DFT results

With PBEsol, we obtain for a neutral palladium-site vacancy (next to 4 Au and 8 Pd) in PtPd6Au (space group P4/mmm, tetragonal) (calculated in a cell of 32 atoms) a density of states within about 0.4 eV of the Fermi energy of 1.505 states/eV per atom.
With HSE06, we obtain for BaAuZn2Ga (space group Fmm2) a density of states within about 0.4 eV of the Fermi energy of 0.416 states/eV per atom.
Calculations on neutral antisite selenium on the platinum sublattice (site 2 of 5) in PtSeTe (space group P3m1, trigonal) (calculated in a cell of 45 atoms) with r²SCAN yield a density of states within about 0.4 eV of the Fermi energy of 0.318 states/eV per atom.
With TM, we obtain for a silver atom occupying a nickel lattice site (site 3 of 4) in Co4Ni2Cu (space group P3m1, trigonal) (with 25% silver) a density of states within about 0.4 eV of the Fermi energy of 0.898 states/eV per atom, a spin polarization near the Fermi level of -64.05 %, a total magnetization of the cell of 15.33 μ_B and a maximum site-projected spin moment of 1.797 μ_B.
With PBEsol, we obtain for Y3PtZn2 (space group P-3m1, trigonal) a density of states within about 0.4 eV of the Fermi energy of 0.618 states/eV per atom.
Calculations on Pd3Au4 (space group Immm) with rev-vdW-DF2 yield a density of states within about 0.4 eV of the Fermi energy of 0.759 states/eV per atom.
Calculations on MgGa6Al (space group P4/mmm, tetragonal) with PBEsol+D3(BJ) yield a density of states within about 0.4 eV of the Fermi energy of 0.368 states/eV per atom.
With HISS, we obtain for neutral antisite niobium on the hafnium sublattice (site 2 of 3) in Hf3Ta2NbN6 (space group P3m1, trigonal) (calculated in a cell of 48 atoms) a density of states within about 0.4 eV of the Fermi energy of 0.219 states/eV per atom.
Calculations on a neutral carbon-site vacancy (next to 3 Nb and 3 V) in Nb4VC2N3 (space group P3m1, trigonal) (calculated in a cell of 40 atoms) with GAM yield a density of states within about 0.4 eV of the Fermi energy of 0.488 states/eV per atom.
With r²SCAN, we obtain for ZrSi2 (space group Cmcm) a density of states within about 0.4 eV of the Fermi energy of 0.231 states/eV per atom.
Calculations on Sr2PdCuAs2 (space group P-6m2, hexagonal) with r²SCAN (remark: doubtful) yield a density of states within about 0.4 eV of the Fermi energy of 0.262 states/eV per atom.
With PBEsol, we obtain for a neutral Nb-on-Pt antisite (site 1 of 2) in Nb5Pt4Cu (space group P4/mmm) (40-atom cell) a density of states within about 0.4 eV of the Fermi energy of 0.790 states/eV per atom.
Calculations on neutral antisite copper on the gold sublattice (next to 2 Au and 10 Cu) in Au3Cu7 (space group P-1, triclinic) (calculated in a cell of 30 atoms) with r²SCAN+SOC yield a density of states within about 0.4 eV of the Fermi energy of 0.283 states/eV per atom.
Calculations on Ta2Ir2Au (space group P4/mbm, tetragonal) with WC yield a density of states within about 0.4 eV of the Fermi energy of 0.606 states/eV per atom.
Calculations on La3Pd5Si (space group C2/m, monoclinic) with HSE06 yield a density of states within about 0.4 eV of the Fermi energy of 0.399 states/eV per atom.
Calculations on a palladium atom occupying a nickel lattice site in MoNiAl10 (space group R-3, rhombohedral) (site fraction 1/4) with PBEsol yield a density of states within about 0.4 eV of the Fermi energy of 0.495 states/eV per atom.
Calculations on a nitrogen atom occupying an oxygen lattice site in CrSnO2 (space group R-3m, rhombohedral) (site fraction 1/14) with r²SCAN yield a density of states within about 0.4 eV of the Fermi energy of 0.113 states/eV per atom, a spin polarization near the Fermi level of 16.50 % and a maximum site-projected spin moment of 2.620 μ_B.
With optB88-vdW, we obtain for a neutral antimony-site vacancy (4-fold site) in Ba2ScPd4Sb3 (space group P-4m2, tetragonal) (calculated in a cell of 30 atoms) a density of states within about 0.4 eV of the Fermi energy of 0.638 states/eV per atom.
With AM05, we obtain for an arsenic atom occupying a silicon lattice site (next to 3 Mo, 5 Si and 2 W) in W3MoGe2Si6 (space group C2/m, monoclinic) (site fraction 1/18) a density of states within about 0.4 eV of the Fermi energy of 0.174 states/eV per atom.
With r²SCAN, we obtain for ordered Zr0.5Ti1.5Ge (space group Fmm2, orthorhombic) a density of states within about 0.4 eV of the Fermi energy of 0.616 states/eV per atom and a mixing energy relative to Zr2Ge and Ti2Ge in the I4/mcm structure of 33.13 meV atom⁻¹.
With r²SCAN, we obtain for Ba2Pd6GeAs (space group R-3m) a density of states within about 0.4 eV of the Fermi energy of 0.353 states/eV per atom.
With HSE06, we obtain for a gallium atom occupying a germanium lattice site in TiIrGe (space group P-6m2, hexagonal) (site fraction 1/12) a density of states within about 0.4 eV of the Fermi energy of 0.478 states/eV per atom.
Calculations on a neutral nitrogen-site vacancy in Ta5NbN3 (space group R3, rhombohedral) (calculated in a cell of 36 atoms) with r²SCAN yield a density of states within about 0.4 eV of the Fermi energy of 0.438 states/eV per atom.
Calculations on Pt substituting for Ti in TiRh3 (space group Pm-3m) (1 in 8) with WC yield a density of states within about 0.4 eV of the Fermi energy of 0.912 states/eV per atom.